Calculated properties

With DFT-r2SCAN, we obtain for Zn2RuLa8 (C2/m) a unscreened plasma energy of free electrons of 2.44 eV, a least unscreened plasma energy over polarisations of 2.30 eV, a lowest plasmon of 10.75 eV, a plasmonic quality −ε1/ε2 at 633 nm of 0.41, a sunlight absorbed by an opaque piece of 34 % and a daylight through a 10 nm film of 22 %.

With DFT-r2SCAN, we obtain for SnRh2Sr2 (C2/c) an absorption of a small sphere in water (400 to 700 nm) of 21 μm²/μm³ and an absorption of a small sphere in water (700 to 1350 nm) of 5.1 μm²/μm³.

With r²SCAN+U, we obtain for NpTlK2Cl6 (P21/c) an energy of formation of -2.10 eV per atom.

With DFT-r2SCAN, we obtain for BaMg3Sn3 (P21/m) a plasma frequency of 1.89 eV, a rms Fermi velocity of 4.55 ×10⁵ m/s, a resistivity times mean free path of 68.4 ×10⁻¹⁶ Ω m², a lowest plasma frequency of 0.88 eV, a highest plasma frequency of 2.30 eV and a resistivity times mean free path along best axis of 49.8 ×10⁻¹⁶ Ω m².

With r²SCAN+rVV10, we obtain for Pu2UNa2Se6 (C2/m) a site moments (U) of 2.03 μB and a site moments (Pu) of 4.81 μB.

With DFT-r2SCAN, we obtain for Rb2Te2O7 (Pbam) a nearest neighbours (Te–O) of 1.82 Å and a nearest neighbours (Rb–O) of 2.90 Å.

Calculations on K2BiAuCl6 (P1) with r²SCAN+rVV10 yield a nearest neighbours (Au–Cl) of 2.28 Å, a nearest neighbours (Bi–Cl) of 2.59 Å and a nearest neighbours (K–Cl) of 3.05 Å.

Calculations on jacutingaite (Pt2HgSe3) with DFT-HSE06 yield a calculated band gap with spin-orbit coupling of 0.00 eV.